C40 NbSi₂ in #180, (101̄3) face / r²SCAN / work function 4.63 eV; vs expt.: NbSi2 (P6222): work function 4.18 eV (298 K)
ZrMoN2 in Pnma, (012) surface / r²SCAN / work function 3.84 eV
AgCd₃ in #194, (0001) face / r²SCAN / work function 4.29 eV
Re3H in R-3c, (0001) surface / r²SCAN / work function 4.75 eV
YGe₃ in #63, (1 0 1) face / LDA / work function 4.03 eV
SbI₄ in #215, (2 1 0) face / r2SCAN+rVV10 / work function 5.71 eV
Nb3W in Pmma, (011) surface / r²SCAN / work function 3.62 eV
Pt2Ga2Ge in P-3m1, (01-11) surface / r²SCAN / work function 4.44 eV
LiY2AlB8 in Amm2, (120) surface / r²SCAN / work function 3.77 eV
monoclinic TiO, (1 0 1) face / PBEsol / work function 2.78 eV; vs expt.: TiO (phase not stated): work function 4.7 eV (photoemission spectroscopy)
CuAsSe in #62, (0 1 0) face / r²SCAN / work function 5.19 eV
SrCu₂Si₂ in #139, (1 0 3) face / r²SCAN / work function 3.49 eV